formula; case; theory; remark; thermodynamic charge-state transition energy (0/-1) from the valence band top of Al0.25Ga0.75N [eV]; trap depth below the Al0.25Ga0.75N conduction band edge, 0/-1 transition [eV]; Fermi level above the amorphous SiO2 VBM at which charge states 0 and -1 have equal formation energy [eV]; E_CBM(a-SiO2) − ε(0/-1) [eV]
vacant N site near the interface of SiO2 on both polar faces of Al0.25Ga0.75N; 0.7 Å into the Al0.25Ga0.75N from interface 2, the N face, (000-1), of Al0.25Ga0.75N against SiO2, at a site bonded to 1 Al + 2 Ga + 1 Si; DFT-HSE06; "one site in one model; one charge is only metastable; the defect moves or rebonds away from this site; this method missed its lab check"; 3.86; -0.14; 4.74; 2.74